Computed values

TaNi3 (P63/mmc) was studied in LDA (remark: doubtful: it includes the strain energy of another functional's geometry), where its enthalpy of formation equals -0.37 eV/atom. hexagonal intermetallic Ta2Sn (P63/mmc) was studied in LAK (remark: doubtful: it includes the strain energy of another functional's geometry), where its enthalpy of formation equals 0.27 eV/atom. Within HSE06, rhombohedral MnGe3S2Te2 (R-3m) (remark: doubtful: it includes the strain energy of another functional's geometry) is found to have an enthalpy of formation of -0.25 eV/atom. Cd4Hg2SeSTe4 (C222) was studied in r2SCAN, where its enthalpy of formation equals -0.49 eV/atom. Within PBEsol, Co5Pb (Cmmm) is found to have an enthalpy of formation of 0.28 eV/atom. Mn3Fe2Co2 (R3m) was studied in LDA (remark: doubtful: it includes the strain energy of another functional's geometry), where its enthalpy of formation equals -0.02 eV/atom. Within PBEsol, tetragonal intermetallic Cu5GaAl4 (P4/mmm) is found to have an enthalpy of formation of -0.13 eV/atom. Within LDA, monoclinic barium tungsten silver oxide Ba2WAgO6 (C2/m) (remark: doubtful: it includes the strain energy of another functional's geometry) is found to have an enthalpy of formation of -2.66 eV/atom. Within PET-OMat-S (machine-learned potential), tetragonal intermetallic FeNi2Al3 (P4/mmm) is found to have an enthalpy of formation of -0.56 eV/atom. YZrFe2CGe2 (Cm) was studied in PET-OMat-S (machine-learned potential), where its enthalpy of formation equals -0.58 eV/atom. Within MS0, tetragonal strontium rhodium cobalt nitride Sr2RhCoN (P4/mmm) (remark: doubtful: the cell isn't fully relaxed) is found to have an enthalpy of formation of -0.07 eV/atom. rhombohedral intermetallic Fe7Re6 (R-3m) was studied in mBEEF (remark: doubtful: it includes the strain energy of another functional's geometry), where its enthalpy of formation equals 0.09 eV/atom. orthorhombic zirconium tungsten titanium silicide ZrWTi2Si4 (Pmmm) was studied in r2SCAN, where its enthalpy of formation equals -0.32 eV/atom. orthorhombic Al3BP3Sb (Amm2) was studied in PBEsol, where its enthalpy of formation equals -0.27 eV/atom. orthorhombic tin lead silicide Sn2Pb3Si3 (Amm2) was studied in revTPSS, where its enthalpy of formation equals 0.40 eV/atom. ErMn4Fe2Sn6 (Cmm2) was studied in PBE, where its enthalpy of formation equals -0.11 eV/atom. Within PBEsol, monoclinic Ga3AlN3As (Pm) is found to have an enthalpy of formation of -0.47 eV/atom. orthorhombic BaPbNCl (Pmm2) was studied in BEEF-vdW, where its enthalpy of formation equals -0.64 eV/atom. Within HSE06, orthorhombic strontium tin phosphide Sr2SnP2 (Immm) (remark: doubtful: it includes the strain energy of another functional's geometry) is found to have an enthalpy of formation of -0.80 eV/atom. monoclinic platinum silver nickel silicide Pt2AgNiSi4 (Pm) was studied in LDA (remark: doubtful: it includes the strain energy of another functional's geometry), where its enthalpy of formation equals -0.40 eV/atom. TiMoP2 (P63/mmc) was studied in LDA, where its enthalpy of formation equals -1.03 eV/atom. NiCo6Ag (P4/mmm) was studied in LDA, where its enthalpy of formation equals 0.20 eV/atom. TiFe2In (P4/mmm) was studied in SevenNet-0 (machine-learned potential) (remark: doubtful: it relaxed to a cell whose proportions differ from the given one's by over 8%), where its enthalpy of formation equals -0.11 eV/atom. Within LDA, orthorhombic Li3BrI2 (Imm2) (remark: doubtful: it includes the strain energy of another functional's geometry) is found to have an enthalpy of formation of -1.59 eV/atom.